PBEsol on HSE06 geometries run on monoclinic HfO2 in P21/c, Ni on Hf's site, charge -1, spin 1/2, about C1 symmetry, nucleus: Hf with 7 O at 2.04 to 2.25 Å, 3.78 Å from the atom with the most spin (remark: hardly checked against measurements for such a metal; the ground state is unsure; the isotropic part lacks core polarization) finished: isotropic hyperfine coupling constant of ¹⁷⁷Hf = -0.72 MHz, ¹⁷⁷Hf anisotropic hyperfine parameter b (A∥ = a + 2b) = -0.31 MHz